Calculated properties

Compound & System & Functional & Remark & Quadrupole coupling C_Q of ¹⁷O [MHz] & Field-gradient asymmetry η \\
\hline
low-density a-InGaZnO4 (ρ = 4.75 g/cm³) & O atom (bonded to 2 In and 1 Ga; 2.47 Å from the defect) at interstitial H (charge -1; as a hydroxyl; nearest metals Ga at 2.4 Å, Zn at 2.6 Å, In at 2.8 Å, Zn at 3.3 Å and Zn at 3.4 Å) & r²SCAN & such values missed their lab check; a learned potential made the glass; metals trap two of the electrons, and in HSE06 such forms are almost never as stable as charge +1; includes a lasting rearrangement of the glass & 4.44 & 0.64 \\